We ran MS-B86bl on magnesium-site calcium in Mg2AuIn (P4/mmm) (1 in 16) (remark: doubtful: it includes the strain energy of another functional's geometry) and found that its substitutional energy is -0.21 eV. When tin-site bismuth in Sr2Rh3Sn (R-3m) (1 in 4) is calculated with PET-OMat-S (machine-learned potential), the substitutional energy is 0.55 eV. When cadmium-site gallium (site 3 of 3) in MgCd3Zn4O8 (Pm) (1 in 6) is calculated with LDA (remark: doubtful: it includes the strain energy of another functional's geometry), the substitutional energy is -2.08 eV. When As substituting for S (site 5 of 5) in Mg3Zn5S5Te3 (P3m1) (1 in 15) is calculated with GGA-PBEsol, the substitutional energy is 1.86 eV. When silver-site gold in LaRhAgGa2 (Cmme) (1 in 6) is calculated with HSE06 (remark: doubtful: it includes the strain energy of another functional's geometry), the substitutional energy is -0.94 eV. When tellurium-site phosphorus (site 2 of 2) in InGa2TeSe2 (P3m1) (1 in 8) is calculated with rVV10 (remark: doubtful), the substitutional energy is 0.74 eV. We ran GGA-PBEsol on Ru substituting for Rh in Ir2RhGa4 (I4/mmm) (1 in 4) and found that its substitutional energy is 0.50 eV. When strontium-site hafnium in SrRuRhP2 (I-4m2) (1 in 5) is calculated with r²SCAN (remark: doubtful: the cell's symmetry or starting geometry may have kept it from a lower structure), the substitutional energy is 3.73 eV. We ran HSE06 on selenium-site tellurium (site 4 of 4) in MgCd2SSe2 (Cm) (1 in 12) (remark: doubtful: it includes the strain energy of another functional's geometry) and found that its substitutional energy is 0.67 eV. We ran HSE06 on palladium-site lithium (next to 4 Ag and 8 Pd) in HfPd6Ag (P4/mmm) (1 in 24) and found that its substitutional energy is -0.80 eV. We ran r²SCAN on mercury-site gallium (2-fold site) in Hg2OCl (P-1) (1 in 16) (remark: doubtful) and found that its substitutional energy is -1.26 eV. We ran rVV10 on bismuth-site tin (site 1 of 3) in Bi3SbSe3Te3 (Cm) (1 in 12) and found that its substitutional energy is 0.20 eV. When niobium-site zirconium (14-fold site) in Ta2Nb2W7Mo (P3m1) (1 in 6) is calculated with PET-MAD-S 1.6 (machine-learned potential), the substitutional energy is 0.39 eV. We ran r²SCAN on potassium-site radium in dipotassium tritelluride (Pnma) (1 in 16) and found that its substitutional energy is -1.24 eV. When nitrogen-site selenium in molybdenum dinitride (P-6m2) (1 in 36) is calculated with vdW-DF2, the substitutional energy is 4.84 eV. We ran GGA-PBEsol on tantalum-site vanadium in TaMn2Ga (P4/mmm) (1 in 8) (remark: doubtful) and found that its substitutional energy is 0.02 eV. When gallium-site silicon (next to 1 P and 3 Sb) in Ga4Al2P3Sb3 (Pm) (1 in 8) is calculated with r²SCAN (remark: doubtful), the substitutional energy is 1.20 eV. When mercury-site silver in HgZn3S4 (P-43m) (1 in 4) is calculated with SG4, the substitutional energy is 0.93 eV. When Al substituting for Ni in MgNiSi (P4/nmm) (1 in 8) is calculated with LDA (remark: doubtful: it includes the strain energy of another functional's geometry), the substitutional energy is 0.95 eV. When silicon-site gold in Y5Si3 (P63/mcm) (1 in 12) is calculated with SevenNet-l3i5 (machine-learned potential), the substitutional energy is 0.10 eV. When magnesium-site lead (4-fold site) in beta′-Mg9Si5 (1 in 18) is calculated with GGA-PBEsol, the substitutional energy is 1.30 eV. We ran GGA-PBEsol on Cu substituting for Zn in SrZn2P2 (P-3m1) (1 in 12) and found that its substitutional energy is 0.67 eV. We ran AM05 on zinc-site gallium (12-fold site) in Hf3Zn3N (Fd-3m) (1 in 12) (remark: doubtful: it includes the strain energy of another functional's geometry) and found that its substitutional energy is -0.40 eV. When indium-site lead in Pt7In (Fm-3m) (1 in 4) is calculated with r²SCAN, the substitutional energy is 1.38 eV. When sulfur-site tellurium (site 1 of 4) in 6R-tantalum(IV) sulfide (R3m) (1 in 16) is calculated with r²SCAN+rVV10 (remark: doubtful: the cells may differ in a second way, such as a distortion that only some of them made, so their differences needn't come from the stated change), the substitutional energy is 1.39 eV. When gallium-site cadmium in BaPd3Ga2 (P6/mmm) (1 in 12) is calculated with r²SCAN, the substitutional energy is 0.64 eV. We ran SOGGA on Li substituting for Cu (site 1 of 4) in PdAu2Cu4Sn5 (P3m1) (1 in 12) (remark: doubtful: it includes the strain energy of another functional's geometry) and found that its substitutional energy is -0.29 eV. When Au substituting for Cu (3-fold site) in Ba3Cu4Sb4 (P-1) (1 in 12) is calculated with HSE06 (remark: doubtful), the substitutional energy is -0.42 eV. When Au substituting for Ag in Sc3AgIn2 (P-3m1) (1 in 6) is calculated with MS-PBEl (remark: doubtful: it includes the strain energy of another functional's geometry), the substitutional energy is -0.95 eV. When Co substituting for Ru in Ta2RuPt (I4/mmm) (1 in 8) is calculated with GGA-PBEsol, the substitutional energy is 0.41 eV. When hafnium-site zirconium in HfRhNiZn (I-4m2) (1 in 8) is calculated with rVV10 (remark: doubtful: it includes the strain energy of another functional's geometry), the substitutional energy is 0.11 eV. When Fe substituting for Zn in stannite Cu2ZnGeSe4 (I-42m) (1 in 4) is calculated with PET-OMat-S+D3(BJ) (machine-learned potential), the substitutional energy is 1.01 eV.